{"compound": "the gas-phase dissociative ionization e⁻ + GaMe(NMe2)2 → GaMe(NMe2) + NMe2⁺ (rearranged) + 2 e⁻", "method": "B2GP-PLYP-D3(BJ)//ωB97X-D3(BJ)", "remark": "not checked against measurements", "0 K thermochemical limit for the reaction [eV]": 8.98}
{"compound": "bond scission of adsorbed CHC(O)CCHO that gives CC(O)CCHO* and H* on iridium (100)", "method": "RPBE//rev-vdW-DF2", "barrier height from the adsorbed reactant to the transition state [eV]": 1.10}
{"compound": "monoclinic zirconium dioxide", "system": "substitutional magnesium on the zirconium site (Mg_Zr), net spin moment: 1 μB for charge +1, 0 μB for charge 0", "method": "r2SCAN", "remark": "the same atoms are lower as another defect; such energies were too low in their lab check", "vertical emission energy for radiative electron capture at charge state +1 [eV]": 2.71}
{"compound": "β-gallium(III) oxide", "system": "substitutional germanium on the gallium site next to substitutional nitrogen on the oxygen site (Ge_Ga–N_O), charge +1, spin 1/2, on the Ga site with 4 O at a mean 1.84 Å and the O site with 3 Ga at a mean 1.87 Å, about C1 symmetry, nucleus: N with 1 Ge at 1.83 Å and 2 Ga at 1.91 to 2.01 Å, part of the defect and with the most spin", "method": "r²SCAN on HSE06 geometries", "quadrupolar coupling constant CQ for nitrogen-14 [MHz]": 3.48, "spin-up minus spin-down electron count in the atom's Voronoi cell [electrons]": 0.841}
{"compound": "Cl adatom on Ru(0001) already carrying 15.7 Zn atoms/nm²", "system": "cell cross-section 1.02 nm^2", "method": "rev-vdW-DF2", "net atoms-in-molecules (AIM) charge of the adsorbate [e]": -0.58, "change in work function due to adsorption [eV]": 0.09, "top harmonic vibrational frequency of the adsorbed species [cm-1]": 196}
{"compound": "TiAl (titanium aluminide)", "space_group": "P4/mmm", "system": "bound Ar–vacancy pair, with the vacancy on the Ti site,", "method": "r2SCAN", "remark": "not checked against measurements; run without spin, though r2SCAN would give the crystal moments", "common logarithm of the vacancy content per matrix atom that puts half of the Ar in Ar–vacancy complexes at 100 °C": -57.8, "common logarithm of the vacancy content per matrix atom that puts half of the Ar in Ar–vacancy complexes at 400 °C": -32.5, "common logarithm of the vacancy content per matrix atom that puts half of the Ar in Ar–vacancy complexes at 800 °C": -20.7}
{"compound": "Al(CH3)2Cl adsorbed on Al-terminated RuAl(100) precovered with 2.5 (EtCp) per nm²", "system": "1.61 nm² cell", "method": "RPBE//rev-vdW-DF2", "remark": "the same calculation in rev-vdW-DF2 missed its lab check on clean surfaces; the search may have missed a lower arrangement of the layer", "adsorption energy (negative values indicate binding) [eV]": 1.06}
{"compound": "bimolecular gas-phase exchange GaH(C2H5)2 + BH3 → GaH2(C2H5) + BH2CH2CH3", "method": "collision theory for hard spheres 5 Å across", "remark": "not checked against measurements; no saddle was found, and the real rate may be far lower", "common logarithm of an upper bound on the second-order rate coefficient in cm³ molecule⁻¹ s⁻¹ at 100 °C in the infinite-pressure limit": -9.2, "common logarithm of an upper bound on the second-order rate coefficient in cm³ molecule⁻¹ s⁻¹ at 200 °C in the infinite-pressure limit": -9.2, "common logarithm of an upper bound on the second-order rate coefficient in cm³ molecule⁻¹ s⁻¹ at 300 °C in the infinite-pressure limit": -9.1, "common logarithm of an upper bound on the second-order rate coefficient in cm³ molecule⁻¹ s⁻¹ at 400 °C in the infinite-pressure limit": -9.1}
{"compound": "amorphous In-Ga-Zn oxide (In:Ga:Zn = 2:1:2)", "system": "O atom (neighbours Zn at 1.95 Å (which has 5 O), In at 2.04 Å (5 O), In at 2.10 Å (4 O); 2.86 Å from the defect) at an O vacancy holding one H (charge 0; as H on metal; the missing O was bonded to 2 In and 1 Zn; nearest metals Zn at 1.8 Å, In at 2.2 Å, In at 2.3 Å, Zn at 2.9 Å and Ga at 3.5 Å)", "method": "HSE06 on r²SCAN geometries", "remark": "not checked against measurements; a learned potential made the glass; it may ionize in a larger cell; this form is never the stable one in HSE06", "Fermi contact coupling A_iso of ¹⁷O [MHz]": -68.1, "smallest-magnitude principal component of the oxygen-17 hyperfine interaction [MHz]": -52.9, "intermediate-magnitude principal value of the ¹⁷O hyperfine tensor [MHz]": -53.3, "largest-magnitude ¹⁷O A-tensor principal component [MHz]": -98.2}
{"compound": "m-hafnia", "system": "substitutional aluminum on the hafnium site next to substitutional sulfur on the oxygen site (Al_Hf–S_O), charge -1, on the O site with 4 Hf at 2.14 to 2.25 Å, atom: Al with 4 O at 1.80 to 1.99 Å and 1 S at 2.24 Å, part of the defect", "method": "r2SCAN", "ground-state Bader charge of Al [e]": 2.48}
{"compound": "amorphous In-Ga oxide (In:Ga = 2:1)", "system": "O atom (bonded to 2 In and 1 Ga at 1.93 to 2.15 Å), defect-free, quenched sample 8", "method": "HSE06 on r²SCAN geometries", "remark": "such values missed their lab check; a learned potential made the glass", "C_Q (e²qQ/h) of ¹⁷O [MHz]": 3.96}
{"compound": "polar orthorhombic (Pca21) Hf0.25Zr0.75O2 with Ga on 6.25% of the cation sites and compensating vacancies on 1.56% of the O sites", "system": "zero pressure, single Zr23Hf7Ga2O63 SQS realization, lowest switching path found with all atoms free to move independently, 32 f.u.", "method": "r²SCAN+rVV10", "remark": "not checked against measurements", "energy barrier to polarisation reversal, ΔEb [meV per formula unit]": 27.3}
{"compound": "the gas-phase protolysis AlH(CH3)2 + CH3SH → Al(CH3S)(CH3)2 + H2", "method": "transition-state theory with Eckart tunneling on ωB97M-V//ωB97X-D3(BJ)", "remark": "this method missed its lab check on rates; overstated, as the saddle lies below the reactants", "log10 of the bimolecular rate constant in cm³/(molecule·s) at 100 °C (high-pressure limit)": -14.7, "log10 of the bimolecular rate constant in cm³/(molecule·s) at 200 °C (high-pressure limit)": -14.6, "log10 of the bimolecular rate constant in cm³/(molecule·s) at 300 °C (high-pressure limit)": -14.5, "log10 of the bimolecular rate constant in cm³/(molecule·s) at 400 °C (high-pressure limit)": -14.4}
{"compound": "zinc-blende gallium(III) arsenide", "system": "substitutional nickel on the gallium site (Ni_Ga), charge state 0, 3 unpaired spins, defect concentration 1e20 cm⁻³", "method": "r²SCAN + T-matrix and Boltzmann transport", "remark": "this method missed its lab check; leaves out scattering by the defect's spin or reorientation", "average inverse phonon lifetime due to defects at 0.5 THz [ns⁻¹]": 0.018, "average inverse phonon lifetime due to defects at 1 THz [ns⁻¹]": 0.30, "average inverse phonon lifetime due to defects at 1.5 THz [ns⁻¹]": 1.6, "average inverse phonon lifetime due to defects at 2 THz [ns⁻¹]": 6.7, "average inverse phonon lifetime due to defects at 3 THz [ns⁻¹]": 18, "average inverse phonon lifetime due to defects at 4 THz [ns⁻¹]": 5.7}
{"compound": "single La impurity atom in a borosilicate glass of composition four B to 15 Si", "system": "charge state 0, averaged over the lowest-energy site in each cell", "method": "PBEsol on r²SCAN geometries", "remark": "not checked against measurements; the glass is a bond-switching model", "formation energy in the La-rich limit (bulk La reference) [eV]": 0.49, "incorporation energy relative to an isolated La atom [eV]": -4.26}
{"compound": "reaction Co(CH3CH(CH2)NC(CH3)NCH(CH3)CH3)* → Co* + CH3CH(CH2)NC(CH3)NCH(CH3)CH3* on Co/Si-terminated CoSi(100) precovered with 15.4 Si per nm²", "system": "cell cross-section 1.56 nm^2", "method": "optB88-vdW//rev-vdW-DF2", "remark": "this method puts whole depositions too far uphill; the surface itself rearranges; the layer rearranges into a higher form than its reference, and a lower one may exist; the layer rearranges into a lower form than its reference; an adsorbed state may be short-lived; the layer is metastable", "energy change of the surface reaction, each species adsorbed on its own [eV]": -0.70}
{"compound": "bare CoSi2(111) slab whose topmost trilayer is Si–Co–Si", "system": "surface Co atom (bonded to 7 Si, and to Ti of the adsorbate; 0.5 Å below the adsorbate-free surface's top heavy atom) beside intact adsorbed TiI4, at a coverage of 0.91/nm²", "method": "r²SCAN ΔSCF on r²SCAN+rVV10 geometries", "remark": "its lab check passed, but had no case like this; partly dissociated, with a bond stretched by over 18%; at best metastable, as a reacted form is lower", "Co 2p3/2 BE shift from the substrate signal [eV]": 0.29, "ΔBE_initial(Co 2p3/2) vs. substrate peak [eV]": 0.45, "Co 2p3/2 core-level shift from the substrate line (final-state part only) [eV]": -0.16}
{"compound": "a-InGaZnO4 (cooling rate 270 K/ps)", "system": "O atom (neighbours In at 2.09 Å (which has 3 O), In at 2.20 Å (5 O), In at 2.30 Å (6 O); 3.23 Å from the defect) at an O vacancy (charge 0; the missing O was bonded to 3 In and 1 Ga; nearest metals In at 1.5 Å, In at 2.1 Å, In at 2.4 Å, Ga at 2.8 Å and In at 3.7 Å), 1 eV broadening applied, energy calibrant: measured ZnO peak", "method": "LAK with a full core hole on r²SCAN geometries", "remark": "not checked against measurements; a learned potential made the glass", "O K-edge XANES peak height (absolute cross section, peak 1 of 3) [Mb]": 0.82, "O K-edge XAS intensity at the top of peak 2 of 3 (as a cross section) [Mb]": 0.67, "O K-edge absorption cross section at the 3rd of 3 peaks [Mb]": 0.46}
{"compound": "dimer-reconstructed Si(100)-(2×1) surface with each dimer atom capped by one Cl", "system": "etch step (*Si)2SiCl2 + Br(g) → (*Si)SiBrCl2 + *Si• (Br• breaking the Si-Si back bond; once the site has reacted with 1 Cl2), 1.18 nm^2 surface supercell", "method": "HSE06-D3(BJ)//r²SCAN+rVV10 with a ωB97M-V cluster correction", "remark": "r2SCAN+rVV10 missed its lab check on barriers; includes the strain of a crowded layer; semilocal DFT tends to lower or remove radicals' barriers; the path was followed in a higher electronic state; without the halogen atom's spin-orbit coupling", "energy of the transition state relative to the isolated reactants [eV]": 0.05}
{"compound": "alpha-Al2O3", "space_group": "R-3c", "system": "Mo on Al's site, net spin 0 μB at charge -3 and 1 μB at charge -4, in a metastable form at charge -3", "method": "r²SCAN + one-dimensional multiphonon theory with HSE06 coupling", "remark": "a lower electronic state was found; an unsure charge correction; the repulsion is overstated; depends on where the coupling is taken; such values missed their lab check badly, and real capture can be far faster", "electron trapping cross-section at 300 K, direct multiphonon mechanism, trap charge -3 before capture [cm²]": 2.1e-21}
{"compound": "aqueous [Au(C2HO4)(H2O)3]²⁺", "system": "square planar, singlet, ligand bound by 1 carboxyl O, protonated at carboxyl O; ligand, in any protonation state: oxalate", "method": "B3LYP-D4/C-PCM with no outer waters", "highest harmonic frequency [cm-1]": 3694}
{"compound": "amorphous phase of In-Ga-Zn-O with 5:1:6 cation stoichiometry", "system": "In atom (bonded to 6 O; 3.82 Å from the defect) at an O vacancy holding two H (charge +2; as one H on metal and a hydroxyl; the missing O was bonded to 1 In and 2 Zn; nearest metals Zn at 1.9 Å, Zn at 2.0 Å, In at 2.2 Å, Zn at 2.7 Å and Zn at 3.1 Å)", "method": "HSE06 on r²SCAN geometries", "remark": "such values missed their lab check, which had only other elements; a learned potential made the glass", "C_Q (e²qQ/h) of ¹¹⁵In [MHz]": 113}
{"compound": "t-phase Hf0.25Zr0.75O2 (P42/nmc) with 3.12% Mg (cation-site basis) and 1.56% compensating O vacancies (O-site basis)", "system": "relaxed lattice parameters and positions (zero stress), one Zr24Hf7MgO63 SQS, no configurational averaging", "method": "r2SCAN", "remark": "the same calculation in r2SCAN+rVV10 missed its lab check", "energy relative to the polar o-phase (Pca2_1) [meV per formula unit]": 30.7}
{"compound": "the reaction MoCp2Cl2* → Mo(cyclo[CCHCHCHCH])CpCl2* + H* on Mo(110) precovered with 6.8 Cl per nm²", "system": "1.75 nm² cell", "method": "rev-vdW-DF2", "d(C–H) at the transition state for the bond being cleaved [Å]": 1.22, "magnitude of the TS imaginary frequency with the slab atoms held fixed [cm-1]": 118, "net Bader charge on the adsorbate in the activated complex [e]": -0.29, "ZPE difference between transition state and initial state [eV]": -0.11}